DFT results

Calculations on AgBr in P-421m with r2SCAN yield a density of 6.20 g cm⁻³, an E_hull (compound itself excluded from the hull) of 21 meV atom⁻¹ and a cohesive energy of the solid of 2.54 eV atom⁻¹. In experiments on AgBr (Fm-3m), the cohesive energy is 496.8 kJ/mol, or 2.5745 eV per atom (enthalpy of atomisation at 298.15 K). In experiments on AgBr (cubic, Fm-3m), the density is 6473 kg/m³ (293 K). With r2SCAN, we obtain for monoclinic CoSr₂Se₄ in P2₁/c a density of 5.03 g cm⁻³, an E_hull (compound itself excluded from the hull) of 92 meV atom⁻¹, a cohesive energy of the solid of 4.04 eV atom⁻¹ and a D(EF) of 0.44 per eV per atom. Calculations on monoclinic RuFeCaO₄ in P2₁/m with r2SCAN+U yield a density of 5.72 g cm⁻³ and an E_hull (compound itself excluded from the hull) of 90 meV atom⁻¹. With r2SCAN, we obtain for rhombohedral RhCd₃O₆ in R-3 a density of 6.76 g cm⁻³, an E_hull (compound itself excluded from the hull) of 109 meV atom⁻¹ and a cohesive energy of the solid of 3.50 eV atom⁻¹. With r2SCAN+rVV10, we obtain for cubic CdBr₂ in Pa-3 a density of 5.65 g cm⁻³, an E_hull (compound itself excluded from the hull) of 88 meV atom⁻¹ and a cohesive energy of the solid of 2.39 eV atom⁻¹. When CdBr2 (C19, R-3m) is measured, the density is 5.192 g/cm³. When CdBr2 (R-3m) is measured, the cohesive energy is 2.27 eV per atom. Calculations on SrMg2O3 in Pmmn with r2SCAN+rVV10 yield a density of 4.07 g cm⁻³, an E_hull (compound itself excluded from the hull) of 76 meV atom⁻¹ and a cohesive energy of the solid of 5.31 eV atom⁻¹. With r2SCAN, we obtain for rhombohedral Hf₃Al₂N₅ in R3m a density of 9.67 g cm⁻³, an E_hull (compound itself excluded from the hull) of 137 meV atom⁻¹, a cohesive energy of the solid of 6.69 eV atom⁻¹ and a D(EF) of 0.20 per eV per atom. Calculations on tetragonal TaAlO₄ in I4₁/a with r2SCAN yield a density of 7.86 g cm⁻³, an E_hull (compound itself excluded from the hull) of 58 meV atom⁻¹ and a cohesive energy of the solid of 6.97 eV atom⁻¹. Experiment gives TaAlO4 (alumotantite, Pbcn) a density of 7.47 g/cm³.